DFT results

When Cr3Ni3Pd (space group #139) is calculated with r²SCAN (remark: the magnetic order is undecided), the net magnetization is 0.1 μ_B/atom.
When GaSbSn2 (space group #156) is calculated with r2SCAN+rVV10, the net magnetization is 0.0 μ_B/atom.
When calcium carbide (space group #10) is calculated with r²SCAN, the theoretical density is 2.12 g/cm3, the energy relative to the most stable decomposition products is 189 meV atom⁻¹ and the crystal binding energy relative to isolated atoms is 5.81 eV per atom. When CaC2 (triclinic) is measured, the density is 2.2 g/cm³ (pycnometric).
When Ti3Sb2S8 (space group R-3m) is calculated with HSE06+D3, the computed Eg (direct) is 1.08 eV, the theoretical density is 3.76 g/cm3 and the energy relative to the most stable decomposition products is 82 meV atom⁻¹.
We ran r2SCANh on HfN2OTi (space group #73) and found that its computed VBM–CBM gap is 2.3 eV.
When the (31-2) face of iron monosilicide (space group #12) is calculated with r²SCAN, the specific surface energy is 1.9 J/m2.
We ran r²SCAN on AsCs3F9InMn3 (space group #113) and found that its cell volume per atom is 18 Å³ per atom.
When the (010) surface of Ba2Fe3IrAs4 (space group C222) (no spin) is calculated with GGA-PBEsol, the specific surface energy is 0.7 J/m2.
When W10O3N15 (space group Cm) is calculated with HSE, the computed Eg (direct) is 0.93 eV, the theoretical density is 12.15 g/cm3 and the energy relative to the most stable decomposition products is 56 meV atom⁻¹.
When the (-111) surface of Be4Ni3Al5O16 (space group P1) is calculated with r²SCAN (remark: may be polar), the specific surface energy is 1.7 J/m2.
When CCaV (space group #67) is calculated with r²SCAN, the formation energy from the elements is -0.3 eV per atom.
When Co3GeSc3Sn2 (space group #189) is calculated with r²SCAN, the theoretical density is 6.56 g/cm3, the crystal binding energy relative to isolated atoms is 4.53 eV per atom and the density of states at the Fermi level is 0.265 per eV per atom.
When AuF3Zn (space group #157) is calculated with r²SCAN, the cell volume per atom is 14 Å³ per atom.
We ran r2SCAN+rVV10 on CuPt4Sb3 (space group #12) and found that its formation energy from the elements is -0.3 eV per atom.
When GaMoNbO7 (space group #146) is calculated with r2SCAN+rVV10, the cell volume per atom is 18 Å³ per atom.
We ran r²SCAN on the (211) face of CaCoH3 (space group #221) and found that its specific surface energy is 1.2 J/m2.
We ran r²SCAN on the (2-1-11) face of O8Ti3Zn2 (space group #143) and found that its specific surface energy is 0.9 J/m2.
We ran r2SCAN+rVV10 on FeIn2Se6Si (space group #5) and found that its theoretical density is 4.94 g/cm3, its energy relative to the most stable decomposition products is 36 meV atom⁻¹ and its crystal binding energy relative to isolated atoms is 3.66 eV per atom.
When BeB2O4 (space group Cmc21) is calculated with r²SCAN, the theoretical density is 3.26 g/cm3 and the crystal binding energy relative to isolated atoms is 6.53 eV per atom.
We ran r2SCAN+rVV10 on CoS6TiW2 (space group #63) and found that its theoretical density is 6.80 g/cm3, its energy relative to the most stable decomposition products is 54 meV atom⁻¹, its crystal binding energy relative to isolated atoms is 5.49 eV per atom and its density of states at the Fermi level is 0.16 per eV per atom.
We ran r2SCAN+U on HfLaMnO5 (space group #4) and found that its computed Eg (direct) is 1.54 eV.
When ordered SnSe0.5S0.5 (space group #11) is calculated with r2SCAN+rVV10, the formation energy from the elements is -0.5 eV per atom.
When ordered In0.2Al0.8As (space group #5) is calculated with r2SCAN+rVV10, the formation energy from the elements is -0.6 eV per atom.
We ran r2SCAN+rVV10 on Sb3Te7 (space group #5) and found that its formation energy from the elements is -0.1 eV per atom.
When Ag2Pd5Si3 (space group #11) is calculated with r²SCAN, the formation energy from the elements is -0.5 eV per atom.
When indium monoxide (space group #139) is calculated with r2SCAN+rVV10, the theoretical density is 6.03 g/cm3 and the crystal binding energy relative to isolated atoms is 4.32 eV per atom.
We ran GGA-PBEsol on Al2Fe2MnNi (space group #38) and found that its G-modulus is 77 GPa and its Young's modulus E is 203 GPa.
When Bi6O12Ru (space group #2) is calculated with r²SCAN, the G-modulus is 25 GPa and the Young's modulus E is 68 GPa.
We ran r2SCAN+rVV10 on Hf2O6Pd (space group #29) and found that its formation energy from the elements is -2.7 eV per atom.
We ran r2SCAN+U on Ba2BiGaO5 (space group #4) and found that its theoretical density is 6.92 g/cm3.
We ran r²SCAN on the (10-10) face of MnRu3 (space group #194) and found that its workfunction is 4.6 eV.
We ran GGA-PBEsol on the (11-20) face of Al6CuFe2Pd3 (space group #164) and found that its workfunction is 4.8 eV.